## GdSbO3 (P21/m)
r2SCAN results
shear modulus: 32 GPa
modulus of elasticity in tension: 79 GPa